Calculated properties

* bare Ru(0001) versus amorphous HfO2 with 6.7 OH per nm², initial uptake of (cyclopentadienyl)tris(dimethylamido)hafnium after the inhibitor butylamine (100 Pa; a layer with a one-molecule gap in each cell wherever it stays), precursor at 10 Pa: transition-state theory on r2SCAN+rVV10 (no better than guessing on published processes) (remark: this method missed its lab check on sticking probabilities; first steps on ideal surfaces, not a film's selectivity; one patch of a glass that a learned potential made; this approach missed its lab check on selectivity; uptake on Ru(0001) may be too high) log10 of the uptake rate on Ru(0001) over that on HfO2 (150 °C) 0.0